PBEsol gives orthorhombic KTa3O8 (#59) (remark: doubtful) a harmonic mean of the directional hole effective masses of 6.419 mₑ.